Computed values

H$_{2}$ZnO$_{2}$, free-standing 2D crystal, strained +1% along both in-plane axes | PET-OMat-S (machine-learned potential) | E(ε) − E(0): 0.934 meV per atom | mean in-plane 2D stress (positive = tensile): 0.834 N/m
NaAuTe (P6$_{3}$/mmc), +0.5% strain applied along the [0001] axis | PBE | E(ε) − E(0): 0.006 meV per atom | uniaxial tensile stress (negative in compression): 0.117 GPa
Cd$_{3}$Hg$_{3}$S$_{5}$Se (P3m1), (0001)-plane biaxial strain: -3%, cell clamped out of plane | Stillinger-Weber (force field) | E(ε) − E(0): 22.23 meV per atom | average in-plane stress (tensile positive): -4.912 GPa
tetragonal PbTiO$_{3}$ (P4mm), +1.2% (100) biaxial strain | PBE (remark: doubtful: it includes the strain energy of another functional's geometry) | E(ε) − E(0): -4.177 meV per atom
spinel Si$_{3}$N$_{4}$, -0.5% (001) biaxial strain | GFN1-xTB (tight binding) | E(ε) − E(0): 0.735 meV per atom | average in-plane stress (tensile positive): -2.630 GPa
Ba$_{4}$PbSn$_{5}$O$_{15}$ (P4/mmm), applied [100]–[001] shear of +2.25% | r2SCAN | E(ε) − E(0): 2.224 meV per atom | shear stress τ: 2.232 GPa
Ni$_{6}$MnO$_{8}$ (R-3m), +0.5% (0001) biaxial strain | PBE (remark: doubtful) | E(ε) − E(0): 0.306 meV per atom
WO$_{3}$ (Pm-3m), +2.4% (001) biaxial strain | PET-OMat-S (machine-learned potential) | E(ε) − E(0): 29.98 meV per atom | average in-plane stress (tensile positive): 12.97 GPa
GeSi2P4 (P21/m), -1.2% biaxial strain in the (100) plane | PET-OMat-S (machine-learned potential) | E(ε) − E(0): 2.155 meV per atom | average in-plane stress (tensile positive): -1.198 GPa
AgAl$_{3}$ (P4/mmm), -3% (001) biaxial strain | PET-OMAD-S (machine-learned potential) | E(ε) − E(0): 17.11 meV per atom | average in-plane stress (tensile positive): -5.783 GPa
TaMnCoAl (F-43m), +1.5% uniaxial strain along [110] | MACE-MPA-0 (machine-learned potential) | E(ε) − E(0): 2.464 meV per atom | uniaxial tensile stress (negative in compression): 4.021 GPa
MgZn$_{3}$O$_{4}$ (P-43m), +1.5% strain applied along the [001] axis | PBE | E(ε) − E(0): 0.500 meV per atom | uniaxial tensile stress (negative in compression): 0.938 GPa
MgCr$_{2}$O$_{4}$ (I4$_{1}$/amd), (001)-plane biaxial strain: +3%, cell clamped out of plane | PET-OMat-S (machine-learned potential) (remark: doubtful) | E(ε) − E(0): 21.28 meV per atom | average in-plane stress (tensile positive): 9.674 GPa
InGa$_{2}$AlP$_{4}$ (Cm), -1% (010) biaxial strain | PBE | E(ε) − E(0): 2.315 meV per atom | average in-plane stress (tensile positive): -1.609 GPa
Sn5Se2Te3 (R-3m), +2.4% uniaxial strain along [0001] | r2SCAN | E(ε) − E(0): 2.410 meV per atom | uniaxial tensile stress (negative in compression): 1.056 GPa
Ga8Se7S (Cm), +2.25% shear strain between [100] and [010] | PBE+D3(BJ) | E(ε) − E(0): 1.334 meV per atom | shear stress τ: 0.790 GPa